Computed values

With r²SCAN+rVV10, we obtain for a Cl atom (bonded to P; one of 3 alike) of intact adsorbed PCl3 on Ru(0001) with one fcc-bound H atom per top-layer Ru atom (surface coverage 0.99 nm⁻²) a bond length d(Cl-P) of 2.04 Å and a perpendicular height above the outermost heavy atom of the adsorbate-free substrate of 3.6 Å.